Calculated properties

We ran r²SCAN on nitrogen at an interstitial site in IrAl (space group Pm$\bar{3}$m) (N adjacent to 4 Al and 2 Ir, the most stable position when ZPE is not included) (remark: the real crystal is probably full of vacancies, unlike this ideal one) and found that its lowest of the three local vibrational mode energies of N (host atoms fixed) is 56 meV, its N LVM energy (middle of 3 modes, fixed host) is 71 meV and its highest N vibrational frequency ħω in the rigid-lattice approximation is 107 meV.